Simulation summary

* orthorhombic K₂HfO₃ in #26, (111)-oriented surface: DFT (r2SCAN) (remark: perhaps lowered by a distortion) surface formation energy 0.65 J/m2
* rhombohedral Cu₆SnO₃ in #148, (21̄1̄3)-oriented surface: DFT (r2SCAN) surface formation energy 1.09 J/m2
* hexagonal TlEu₆Ag₃Te₁₄ in #193, (101̄1)-oriented surface: r²SCAN+rVV10 (remark: perhaps lowered by a distortion) surface formation energy 0.54 J/m2
* monoclinic K₂CuCdSiAs₃ in #6, (011)-oriented surface: r²SCAN+rVV10 surface formation energy 0.45 J/m2
* cubic MoReO₆ in #225, (111)-oriented surface: r²SCAN+U surface formation energy 0.53 J/m2
* CuAlAs2 in P-421m, (101) surface: DFT (r2SCAN) surface formation energy 0.56 J/m2
* CuBe in P213, (110) surface: DFT (r2SCAN) surface formation energy 1.98 J/m2
* rhombohedral AlRe₃O₁₂ in #146, (022̄1)-oriented surface: DFT (r2SCAN) surface formation energy 0.37 J/m2
* TiMo2 in P-3m1, (01-12) surface: r²SCAN+rVV10 surface formation energy 3.04 J/m2
* trigonal Cu₂Be₁₃Te₁₄ in #156, (112̄1)-oriented surface: r²SCAN+rVV10 surface formation energy 0.58 J/m2
* Li2PtAl in F-43m, (110) surface: DFT (r2SCAN) surface formation energy 1.11 J/m2
* ScCuAl4 in I4/mmm, (001) surface: DFT (r2SCAN) surface formation energy 1.45 J/m2
* hexagonal TlSr₆Ag₃Te₁₄ in #193, (112̄2)-oriented surface: r²SCAN+rVV10 surface formation energy 0.51 J/m2
* Cs2RbKHf2Mo2N8 in P21, (11-1) surface: DFT (r2SCAN) (remark: may be polar) surface formation energy 1.10 J/m2
* triclinic ordered Sn₂SiTe₀.₂₅Se₁.₂₅S₂.₅ in #1, (100)-oriented surface: DFT (r2SCAN) surface formation energy 0.19 J/m2
* orthorhombic ZrSnTe₃ in #70, (011)-oriented surface: DFT (r2SCAN) surface formation energy 0.21 J/m2
* SiB3 in Imma, (301) surface: DFT (r2SCAN) (remark: may be polar) surface formation energy 2.28 J/m2
* monoclinic PbSn₃O₈ in #10, (100)-oriented surface: r²SCAN+rVV10 surface formation energy 1.40 J/m2
* tetragonal ordered Mg₀.₂Zn₀.₈S in #82, (130)-oriented surface: r²SCAN+rVV10 surface formation energy 0.83 J/m2
* Bi2MnFeO6 in P1, (110) surface: DFT (r2SCAN) (remark: may be polar) surface formation energy 0.61 J/m2
* orthorhombic Cs₂Te in #62, (100)-oriented surface: r²SCAN+rVV10 (remark: perhaps lowered by a distortion) surface formation energy 0.25 J/m2
* KTlRe2O8 in Pmn21, (111) surface: DFT (r2SCAN) surface formation energy 0.18 J/m2
* rhombohedral GaAsSe in #166, (0001)-oriented surface: r²SCAN+rVV10 surface formation energy 0.13 J/m2
* orthorhombic NaAlTi₇O₁₆ in #25, (011)-oriented surface: DFT (r2SCAN) (remark: perhaps lowered by a distortion) surface formation energy 0.52 J/m2
* monoclinic Zn₅Ga₁₂O₂N₁₄ in #6, (210)-oriented surface: DFT (r2SCAN) surface formation energy 1.63 J/m2
* orthorhombic MnGeO₄ in #47, (210)-oriented surface: DFT (r2SCAN) (remark: may be polar) surface formation energy 1.45 J/m2
* MoOs4B5 in P-6m2, (20-21) surface: DFT (r2SCAN) surface formation energy 3.08 J/m2
* orthorhombic OsIrAlSi₃ in #41, (100)-oriented surface: DFT (r2SCAN) surface formation energy 2.52 J/m2
* orthorhombic Sc₃NbB₆ in #38, (001)-oriented surface: DFT (r2SCAN) surface formation energy 1.81 J/m2
* cubic NiBe₃ in #221, (110)-oriented surface, treated as non-magnetic: DFT (r2SCAN) surface formation energy 2.54 J/m2
* rhombohedral LiIn₄P₃TeS in #160, (0001)-oriented surface: r²SCAN+rVV10 (remark: may be polar) surface formation energy 0.18 J/m2
* triclinic Pt₃Hf₃Re₈Se₁₂S₁₆ in #2, (001)-oriented surface: r²SCAN+rVV10 surface formation energy 0.15 J/m2